Task: estimate the SevenNet-l3i5 (machine-learned potential) result for trigonal IrCoCu2Al6 (P3m1, no. 156).
Answer: formation energy -0.51 eV/atom

Q: What does PBEsol+D3(BJ) give for Ag$_{2}$AlBSe$_{4}$ (#82) (remark: doubtful: it includes the strain energy of another functional's geometry)?
A: The formation energy is -0.25 eV/atom.

Q: What does hybrid DFT (HSE06) give for LaNi3Si2 (P63/mmc) (remark: doubtful: it includes the strain energy of another functional's geometry)?
A: The formation energy is -0.71 eV/atom.

Q: What does DFT (LDA) give for RbKCu$_{2}$H$_{4}$ (#216)?
A: The formation energy is -0.25 eV/atom.

Task: estimate the MACE-MPA-0 (machine-learned potential) result for Mg$_{3}$Au$_{2}$In$_{4}$ (#12) (remark: doubtful: it relaxed to a cell whose proportions differ from the given one's by over 8%).
Answer: formation energy -0.25 eV/atom

Q: What does DFT (PBEsol) give for Ca$_{5}$MgTe$_{6}$ (#12)?
A: The formation energy is -1.50 eV/atom.

Task: estimate the N12 result for CaLa$_{2}$Zn (#71).
Answer: formation energy -0.03 eV/atom

Task: estimate the DFT (r2SCAN) result for W$_{2}$MoCrC$_{3}$N (#1) (remark: doubtful: the cells may be in different spin or electronic states, so their differences needn't come from the stated change).
Answer: formation energy -0.12 eV/atom

Q: What does r2SCAN+SOC give for ZrMoSi (#62) (remark: doubtful: it includes the strain energy of another functional's geometry)?
A: The formation energy is -0.77 eV/atom.

Q: What does DFT (PBEsol) give for TiMo$_{2}$Al$_{2}$ (#127)?
A: The formation energy is -0.20 eV/atom.

Task: estimate the MACE-MPA-0 (machine-learned potential) result for V$_{6}$AlFeN$_{2}$ (#38).
Answer: formation energy -0.60 eV/atom

Q: What does SevenNet-l3i5 (machine-learned potential) give for Ti$_{2}$Ge (#189)?
A: The formation energy is -0.63 eV/atom.

Q: What does MACE-MPA-0 (machine-learned potential) give for Y2ScIn2 (P4/mbm)?
A: The formation energy is -0.40 eV/atom.

Task: estimate the vdW-DF3-opt1 result for Hf2ZrSeTe5 (P3m1) (remark: doubtful: it includes the strain energy of another functional's geometry).
Answer: formation energy -0.93 eV/atom

Task: estimate the hybrid DFT (HSE06) result for HfNb$_{2}$TiO$_{8}$ (#44) (remark: doubtful: it includes the strain energy of another functional's geometry).
Answer: formation energy -2.91 eV/atom

Task: estimate the DFT (PBEsol) result for Be$_{2}$Mg$_{4}$TeSe$_{2}$S$_{3}$ (#8).
Answer: formation energy -0.98 eV/atom